Computed values

Within r2SCAN, the (110) facet of Ga2S3 [Imm2, #44] (top layer S, then Ga, from the bulk band edges) is found to have an E_vac − E_CBM of 4.36 eV.
La on Sr's site in Sr2ZnWO6 [P21/c] was studied in r2SCAN with HSE06 band edges (remark: further charges may be stable; The perfect crystal gains by a distortion that a defect or a carrier set off in another calculation, so it is probably unstable at 0 K, and these numbers are for the undistorted form), where its ZPL energy for hole capture by the 0 charge state equals 3.72 eV, its relaxation energy for hole capture in charge state 0 equals 0.89 eV, its average phonon energy for hole capture in charge state 0 equals 76 meV, its Huang–Rhys factor (lower bound) for hole capture in the 0 charge state equals 11.6, its classical hole capture barrier from the configuration coordinate diagram (initial charge 0) equals 2.26 eV and its emission maximum assuming radiative hole capture by a center of charge 0 equals 2.83 eV.
Within r2SCAN, the (100) surface of Ba(AsF6)(BF4) [Pnma] (ending in 3 F over F, As and 3 F, from the bulk band edges) is found to have an E_vac − E_CBM of 4.51 eV.
Within r2SCAN, the (010) facet of Gd2W4O15 [P-1, #2] (top layer O, then O and W) is found to have a m_loc of the uppermost Gd sites of 6.71 Bohr magnetons.
Within r2SCAN, a chemically disordered alloy of Co0.25Mn0.75B [Pnma, #62] is found to have a ΔE_f of -0.39 eV atom⁻¹.
Ta2PdTe7 [C2/m, #12] was studied in r2SCAN+rVV10, where its cell volume per atom equals 27.7 A^3/atom.
The (001) facet of HfSe2S [P2_1/m, #11] (top layer 2 Se, then Hf) was studied in r2SCAN+rVV10, where its specific surface energy equals 0.18 J/m2.
The (11-20) facet of NaSm3SiS7 [P6_3, #173] (top layer half a plane of Na2Si2S2, then 2 S, from the bulk band edges) was studied in HSE06 (remark: 4f levels left out), where its ionization potential equals 6.22 eV.
A Ho dopant on a Sr site (HoSr) in strontianite (SrCO3) [Pnma, #62] was studied in HSE06 (remark: 4f levels left out), where its trap level E_t − E_v (+/-) equals 4.58 eV and its trap depth E_c − E_t (+/-) equals 1.87 eV.
Within r2SCAN with HSE06 band edges, Er on Te's site in SnTe3O8 [Ia-3] (in the growth that favours it most) (remark: further charges may be stable) is found to have a formation energy E_f of the defect with charge +3 for a Fermi level at the top of the valence band of -1.35 eV, a formation energy E_f of the defect with charge +2 for a Fermi level at the top of the valence band of 0.05 eV, a formation energy E_f of the defect with charge +1 for a Fermi level at the top of the valence band of 1.59 eV, a formation energy E_f of the defect with charge 0 for a Fermi level at the top of the valence band of 2.65 eV and a formation energy E_f of the defect with charge -1 for a Fermi level at the top of the valence band of 4.12 eV.
Within r2SCAN with HSE06 band edges, a native Bi interstitial (Bi_{i}) in Bi2Mo3O12 [P2_1/c, #14] (in the growth that favours it most) (remark: further charges may be stable) is found to have an energy of defect formation with the Fermi level at the gap centre of -0.81 eV.
Within r2SCAN, the (100) facet of SrZrSi2O7 [P2_1/c, #14] (top layer O, then O and Si) is found to have a perpendicular relaxation of the outermost oxygen atoms away from the slab's central plane of -0.04 Å.
The (100) facet of CdAl4O7 [C2/c, #15] (top layer half a plane of CdO, then AlO2) was studied in r2SCAN, where its perpendicular relaxation of the outermost cadmium atoms away from the slab's central plane equals -0.77 Å and its perpendicular relaxation of the outermost oxygen atoms away from the slab's central plane equals -0.45 Å.
Within HSE06, N on O's site in LiGaSi2O6 [C2/c] (site 8f at 0.11 0.42 0.14) (remark: The perfect crystal gains by a distortion that a defect or a carrier set off in another calculation, so it is probably unstable at 0 K, and these numbers are for the undistorted form) is found to have a trap level E_t − E_v (+/0) of 0.92 eV, a trap depth E_c − E_t (+/0) of 5.60 eV, a trap level E_t − E_v (0/-) of 2.54 eV and a trap depth E_c − E_t (0/-) of 3.97 eV.
Within r2SCAN+rVV10, a neutral As vacancy in In7AlAs8 [F-43m] (site 16e at 0.88 0.88 0.88, As-rich) is found to have an E_f (unrelaxed) of 2.84 eV and a total magnetic moment change ΔM of 0.9 Bohr magnetons.
Within r2SCAN, the (100) surface of Dy2Au2In [P4/mbm] (ending in In over Au) is found to have a vacuum work function of 4.28 eV.